Relaxed structures from a DFT study of MoOBr adsorbed on Mo/Si-terminated tetragonal MoSi2(110)

They can include metastable forms and reference structures, such as a clean host or a free molecule. Learned potentials proposed many of the starting structures, and made any amorphous part.

A slab (BrMo29OSi56), relaxed in rev-vdW-DF2 with the first 42 atoms held:
87
Lattice="12.0174 0 0 -6.0044 10.4182 0 0 0 22.5" pbc="T T F"
Si 10.746 0.245 6
Mo 8.155 0.744 6
Si 5.564 1.243 6
Si 3.021 1.733 6
Mo 0.43 2.232 6
Si 9.857 2.732 6
Si 7.314 3.222 6
Mo 4.723 3.721 6
Si 2.132 4.22 6
Si -0.411 4.71 6
Mo -3.002 5.209 6
Si 6.424 5.708 6
Si 3.881 6.198 6
Mo 1.29 6.697 6
Si -1.301 7.197 6
Si -3.844 7.686 6
Mo 5.583 8.186 6
Si 2.992 8.685 6
Si 0.449 9.175 6
Mo -2.142 9.674 6
Si -4.733 10.173 6
Mo 0 0 8.274
Si 9.426 0.499 8.274
Si 6.884 0.989 8.274
Mo 4.293 1.488 8.274
Si 1.702 1.988 8.274
Si -0.841 2.477 8.274
Mo 8.585 2.977 8.274
Si 5.994 3.476 8.274
Si 3.451 3.966 8.274
Mo 0.86 4.465 8.274
Si -1.731 4.964 8.274
Si 7.744 5.454 8.274
Mo 5.153 5.953 8.274
Si 2.562 6.452 8.274
Si 0.019 6.942 8.274
Mo -2.572 7.441 8.274
Si 6.854 7.941 8.274
Si 4.312 8.431 8.274
Mo 1.721 8.93 8.274
Si -0.871 9.429 8.274
Si -3.413 9.919 8.274
Mo 0.426 2.22 10.529
Si 7.309 3.233 10.55
Mo 4.72 3.707 10.496
Mo -2.999 5.224 10.499
Mo 1.292 6.708 10.525
Mo 5.584 8.196 10.549
Mo -2.142 9.676 10.514
Si 10.741 0.24 10.602
Mo 8.156 0.729 10.554
Si 5.567 1.238 10.562
Si 3.018 1.73 10.562
Si 9.858 2.748 10.559
Si 2.132 4.211 10.552
Si -0.41 4.716 10.555
Si 6.431 5.7 10.553
Si 3.881 6.185 10.554
Si -1.295 7.197 10.564
Si -3.844 7.693 10.566
Si 2.998 8.683 10.617
Si 0.451 9.175 10.579
Si -4.736 10.171 10.582
Mo 4.298 1.479 12.71
Mo 8.569 3.041 12.696
Mo 0.866 4.462 12.7
Mo 5.162 5.896 12.693
Mo -2.562 7.455 12.71
Mo -0.003 0.024 12.808
Si 6.865 1.069 12.816
Si 1.691 1.992 12.819
Si -0.813 2.545 12.83
Si 5.971 3.468 12.804
Si 3.473 3.937 12.804
Si -1.748 4.991 12.805
Si 7.774 5.483 12.812
Si 2.552 6.372 12.803
Si 0.047 6.937 12.834
Si 6.871 7.902 12.838
Si -0.875 9.404 12.806
Si -3.382 9.928 12.821
Si 9.44 0.714 12.851
Si 4.383 8.255 12.879
Mo 1.73 8.89 12.851
Mo 3.754 9.658 14.682
O 2.048 9.107 14.888
Br 0.004 0.016 15.548

A slab (BrMo29OSi56), relaxed in rev-vdW-DF2 with the first 42 atoms held:
87
Lattice="12.0174 0 0 -6.0044 10.4182 0 0 0 22.5" pbc="T T F"
Si 10.746 0.245 6
Mo 8.155 0.744 6
Si 5.564 1.243 6
Si 3.021 1.733 6
Mo 0.43 2.232 6
Si 9.857 2.732 6
Si 7.314 3.222 6
Mo 4.723 3.721 6
Si 2.132 4.22 6
Si -0.411 4.71 6
Mo -3.002 5.209 6
Si 6.424 5.708 6
Si 3.881 6.198 6
Mo 1.29 6.697 6
Si -1.301 7.197 6
Si -3.844 7.686 6
Mo 5.583 8.186 6
Si 2.992 8.685 6
Si 0.449 9.175 6
Mo -2.142 9.674 6
Si -4.733 10.173 6
Mo 0 0 8.274
Si 9.426 0.499 8.274
Si 6.884 0.989 8.274
Mo 4.293 1.488 8.274
Si 1.702 1.988 8.274
Si -0.841 2.477 8.274
Mo 8.585 2.977 8.274
Si 5.994 3.476 8.274
Si 3.451 3.966 8.274
Mo 0.86 4.465 8.274
Si -1.731 4.964 8.274
Si 7.744 5.454 8.274
Mo 5.153 5.953 8.274
Si 2.562 6.452 8.274
Si 0.019 6.942 8.274
Mo -2.572 7.441 8.274
Si 6.854 7.941 8.274
Si 4.312 8.431 8.274
Mo 1.721 8.93 8.274
Si -0.871 9.429 8.274
Si -3.413 9.919 8.274
Mo 8.16 0.748 10.511
Mo 0.429 2.22 10.498
Mo 4.717 3.733 10.507
Mo 9.004 5.218 10.529
Mo 5.589 8.188 10.513
Si 2.999 8.694 10.546
Mo -2.139 9.662 10.549
Si 10.743 0.25 10.568
Si 5.562 1.253 10.559
Si 3.021 1.739 10.556
Si 9.856 2.724 10.559
Si 7.303 3.228 10.552
Si 2.14 4.223 10.565
Si -0.419 4.677 10.551
Si 6.412 5.708 10.568
Si 3.875 6.211 10.576
Mo 1.3 6.712 10.554
Si -1.321 7.216 10.552
Si -3.847 7.684 10.593
Si 0.439 9.188 10.617
Si -4.723 10.17 10.557
Si -0.142 6.634 12.645
Mo 4.288 1.521 12.707
Mo 8.56 2.965 12.695
Mo 0.862 4.38 12.701
Mo 5.119 5.977 12.726
Mo -5.992 10.41 12.702
Si 9.408 0.511 12.844
Si 6.908 1.011 12.799
Si 1.693 1.955 12.797
Si -0.826 2.434 12.814
Si 5.964 3.5 12.809
Si 3.456 3.966 12.832
Si -1.813 4.845 12.849
Si 7.731 5.457 12.825
Mo -2.557 7.393 12.825
Si 6.829 7.939 12.827
Si 4.338 8.453 12.775
Mo 1.727 8.977 12.775
Si -3.406 9.943 12.812
Si 2.558 6.389 13.048
Si -0.841 9.61 13.012
O 1.944 7.504 14.289
Mo -0.047 7.945 14.53
Br -2.387 7.665 15.524

A slab (BrMo29OSi56), relaxed in rev-vdW-DF2 with the first 42 atoms held:
87
Lattice="12.0174 0 0 -6.0044 10.4182 0 0 0 22.5" pbc="T T F"
Si 10.746 0.245 6
Mo 8.155 0.744 6
Si 5.564 1.243 6
Si 3.021 1.733 6
Mo 0.43 2.232 6
Si 9.857 2.732 6
Si 7.314 3.222 6
Mo 4.723 3.721 6
Si 2.132 4.22 6
Si -0.411 4.71 6
Mo -3.002 5.209 6
Si 6.424 5.708 6
Si 3.881 6.198 6
Mo 1.29 6.697 6
Si -1.301 7.197 6
Si -3.844 7.686 6
Mo 5.583 8.186 6
Si 2.992 8.685 6
Si 0.449 9.175 6
Mo -2.142 9.674 6
Si -4.733 10.173 6
Mo 0 0 8.274
Si 9.426 0.499 8.274
Si 6.884 0.989 8.274
Mo 4.293 1.488 8.274
Si 1.702 1.988 8.274
Si -0.841 2.477 8.274
Mo 8.585 2.977 8.274
Si 5.994 3.476 8.274
Si 3.451 3.966 8.274
Mo 0.86 4.465 8.274
Si -1.731 4.964 8.274
Si 7.744 5.454 8.274
Mo 5.153 5.953 8.274
Si 2.562 6.452 8.274
Si 0.019 6.942 8.274
Mo -2.572 7.441 8.274
Si 6.854 7.941 8.274
Si 4.312 8.431 8.274
Mo 1.721 8.93 8.274
Si -0.871 9.429 8.274
Si -3.413 9.919 8.274
Mo 8.154 0.741 10.518
Mo 0.433 2.245 10.522
Mo 4.726 3.718 10.509
Mo 9.014 5.208 10.508
Mo 5.584 8.185 10.51
Mo -2.146 9.676 10.512
Si 10.741 0.245 10.561
Si 5.566 1.24 10.565
Si 3.015 1.735 10.568
Si 9.864 2.73 10.566
Si 7.313 3.219 10.563
Si 2.134 4.219 10.586
Si -0.412 4.711 10.589
Si 6.438 5.703 10.556
Si 3.891 6.195 10.551
Mo 1.29 6.692 10.575
Si -1.31 7.198 10.552
Si -3.858 7.691 10.558
Si 2.994 8.687 10.59
Si 0.449 9.178 10.59
Si -4.732 10.176 10.563
Mo -0.001 0.013 12.703
Mo 4.29 1.492 12.709
Mo 8.587 2.965 12.706
Mo 5.174 5.939 12.69
Mo -2.595 7.443 12.694
Si 9.407 0.53 12.814
Si 6.91 1 12.812
Si 1.664 1.994 12.83
Si -0.797 2.462 12.836
Si 5.994 3.471 12.825
Si 3.53 3.94 12.808
Si -1.818 4.964 12.811
Si 7.758 5.451 12.838
Si 2.697 6.484 12.84
Si -0.094 7.027 12.838
Si 6.83 7.949 12.839
Si 4.382 8.435 12.829
Mo 1.723 8.934 12.805
Si -0.932 9.462 12.827
Si -3.408 9.916 12.825
Mo 0.861 4.475 12.864
Mo 1.266 6.577 14.747
O 0.906 4.807 14.897
Br 1.711 8.948 15.553
